Computed values

Task: estimate the DFT (PBEsol) result for VTl₂ClF₅ [I4mm] (remark: doubtful: the cell and its end members may not have kept one structure).
Answer: energy relative to the composition-weighted average of Tl₂VF₆ and Tl₂VCl₆ in their Fm-3m forms 5.352 meV/atom